## RuCo3Cu4Au in Imm2, orthorhombic
DFT (r2SCAN) results
total magnetic moment per atom: 0.83 μB per atom

## AgGaS2 in Pmn21
r²SCAN+D3(BJ) results
remark: doubtful: the gap is so narrow that the bands may be crossed or inverted
theoretical VBM–CBM gap: 0.12 eV
experimental value: AgGaS2 (chalcopyrite, I-42d): band gap = 2.76 eV

## Ba2Sr2Au4As3P in C2, monoclinic
PET-MAD-S 1.6 (machine-learned potential) results
Hill shear modulus: 29.40 GPa
E_Hill: 75.89 GPa
highest Gamma-point phonon wavenumber of the calculated cell: 273.4 1/cm
E_mix (ref. BaSrAu2P2 and BaSrAu2As2, both I-4m2): 3.501 meV per atom
Voigt-Reuss-Hill Poisson ratio ν_VRH: 0.291
polycrystalline longitudinal elastic wave velocity v_l: 3.537 km s⁻¹

## lanthanum vanadate (LaVO4) in P2_1/c, monoclinic, vanadium-site Cd, 1/4 substitution
DFT (r2SCAN) results
ΔE_sub: 11.48 eV

## TiNb2(001) slab in I4/mmm, tetragonal, thickness t = 9.6 Å
HSEsol results
mean density of states in a window of roughly ±0.2 eV centred on E_F: 0.822 states/eV per atom

## Sc2InAl2N5 in Imm2, orthorhombic, neutral Sc-on-Al antisite defect (site 1 of 2), 50-atom supercell, referenced to the pure elements
DFT (PBEsol) results
defect formation enthalpy ΔH_f: -1.40 eV

## TiRh4Al5 in P4/mmm, tetragonal, neutral Al monovacancy (site 2 of 3), 40-atom supercell, referenced to the pure elements
DFT (r2SCAN) results
defect formation enthalpy ΔH_f: 2.66 eV

## Hf6FeNi(100) slab in I4/mmm, tetragonal, thickness t = 11.2 Å
DFT (PBEsol) results
WF: 3.91 eV

## Co3Rh2PtNi2 in Cm, monoclinic
PET-OMat-S (machine-learned potential) results
E_f: 0.02 eV atom⁻¹

## TiPdTe4 in P-3m1, trigonal, Ti-site Sn, 1/4 substitution
SCAN+rVV10 results
ΔE_sub: 1.84 eV

## CdHg2Te3 in Pm, monoclinic, Hg-site Tl (site 3 of 4), 1/8 substitution
DFT (r2SCAN) results
a-axis lattice constant: 8.067 Å
unit cell dimension b: 4.680 Å
lattice constant c: 11.45 Å
doped-site bond distance d_avg, averaged over the 4 nearest neighbours: 3.018 Å
relative change in volume per atom: 1.647 %

## IrCuO4(110) slab in I4_1md, tetragonal, thickness t = 8.8 Å
DFT (PBEsol) results
mean density of states in a window of roughly ±0.2 eV centred on E_F: 0.739 states/eV per atom